DFT results

Cd₂Hg₃S₂Se₃ (space group Cm) by r2SCAN => lattice constant a 14.23 Å, lattice constant b 4.296 Å, lattice constant c 10.50 Å, density 6.709 g/cm³, mean distance to the nearest neighbour 2.599 Å, β of the conventional cell 119.6 °
Hf10PdPt (space group C2/m) by PET-OMAD-S (machine-learned potential) => shear modulus (Hill average) 40.12 GPa, Young's modulus (Hill average) 107.2 GPa, Poisson's ratio (Hill average) 0.337, longitudinal speed of sound in a polycrystal 3.377 km/s, transverse speed of sound in a polycrystal 1.676 km/s, elastic Debye temperature 205.6 K
strontium indate (space group Ama2), under biaxial strain of +0.75% in the (001) plane by HSE06 => theoretical smallest direct gap 2.827 eV; vs measured: unstrained SrIn2O4 (tunnel structure, Pnma): band gap = 3.6 eV
HZO (space group P4̄m2), under biaxial strain of +1.2% in the (001) plane by r2SCAN (remark: doubtful) => hole mass (harmonic mean over directions) 1.451 m_e
TiTaFeCo (space group F4̄3m), under biaxial strain of -3% in the (001) plane by r2SCAN => net magnetic moment 0.46 μB/atom
MnPb3O8 (space group R-3m) by PBEsol+DMFT => largest lasting moment of a d shell in the paramagnet 3.036 μB, largest instantaneous moment of a d shell 3.248 μB
ZrNbSe₄ (space group P2/m), +3% strain along the [001] axis, no transverse cell relaxation by v2-sregTM => density of states within about 0.2 eV of the Fermi level 0.480 states/eV per atom
Li₂BeSiTe₄ (space group P1) by r2SCAN => volume 29.5 Å³/atom
HfAgZn2 (space group Fm-3m), on the lattice of LaAgZn2 by MACE-MPA-0 (machine-learned potential) => bulk modulus 16 GPa
TaSn3S7Te (space group P3m1) by HSE06+D3(BJ) => density of states within about 0.4 eV of the Fermi level 0.253 states/eV per atom
Na2ZnBr4 (space group Cmmm) by HSE06 => lattice constant a 8.619 Å, lattice constant b 11.72 Å, lattice constant c 3.971 Å, density 3.567 g/cm³, mean distance to the nearest neighbour 2.733 Å, shortest distance from Br to its first shell of neighbours 2.622 Å
AuSbAs (space group P213) by SOGGA => formation energy -0.06 eV/atom
CuNCO (space group P21/m), -0.75% biaxial strain in the (001) plane by HSE06+D3 => theoretical band gap 4.47 eV
Ag₂Au₆GeSb (space group C2) by PET-OMAD-S (machine-learned potential) => bulk modulus 123 GPa
PbTiH4 (space group R-3m) by HSE06 (remark: without LO-TO splitting) => highest zone-center phonon frequency 1517 cm-1
C₁₆H₂₄B₂P₂ (space group P1̄) by HISS => theoretical band gap 5.41 eV
Mn₂Fe₅Zn (space group I4/mmm) by optB88-vdW (remark: doubtful) => density of states within about 0.2 eV of the Fermi level 1.014 states/eV per atom, spin polarisation near the Fermi level -3.43 %, largest spin moment on one atom 2.232 μB
Cu₂GeSSe₂ (space group Cmc2₁), shear strain of +1.12% between the [100] and [010] directions by r2SCAN => theoretical band gap 0.31 eV
Cu₃AgZn₂Si₂Te₈ (space group C2), under biaxial strain of +1% in the (010) plane by r2SCAN => longest distance from Cu to its first shell of neighbours 2.584 Å, strain normal to the (010) plane -1.167 %
Rb₂CsYF₆ (space group Fm3̄m) by PBEsol => reflectance at 589 nm 3.857 %, refractive index at 589 nm 1.489, extinction coefficient at 589 nm 0.000, refractive index at 193 nm 1.679, extinction coefficient at 193 nm 0.089
ScCu₇O₁₂ (space group Im3̄) by LDA => density of states within about 0.4 eV of the Fermi level 0.448 states/eV per atom
C₆H₆Se₄ (space group P2₁) by DD-r2SCANH+SOC => theoretical smallest direct gap 2.405 eV
AgS₂TaO₇ (space group Cmcm), under biaxial strain of -0.8% in the (100) plane by r2SCAN+D3(BJ) => lattice constant a 10.90 Å, lattice constant b 7.635 Å, lattice constant c 7.109 Å, density 5.219 g/cm³, mean distance to the nearest neighbour 1.685 Å, shortest distance from O to its first shell of neighbours 1.490 Å
Ti2PtPdGa2 (space group P-6m2) by SevenNet-l3i5 (machine-learned potential) => formation energy -0.74 eV/atom